Rh₃Te₂ in contact with InP (100)
functional: r2SCAN meta-GGA
specific interface energy γ_i: 0.25 J/m²

Ti₂N in contact with AlGaN₂ (0001̄)
functional: r2SCAN meta-GGA
specific interface energy γ_i: -0.01 J/m²

TaIr3 on AlGaN2(0001)
functional: r2SCAN meta-GGA
specific interface energy γ_i: 1.83 J/m²

Ca5Si3 on Si(111), with segregated P
functional: r2SCAN meta-GGA
specific interface energy γ_i: -0.14 J/m²